{"formula": "Al1 As4 Ga2 In1", "sg": "I4̄2m", "xc": "BEEF-vdW", "formation enthalpy [eV/atom]": -0.3}
{"formula": "F6 Pb1 Pd1", "sg": "R3̄m", "xc": "DFT-r2SCAN", "formation enthalpy [eV/atom]": -1.9}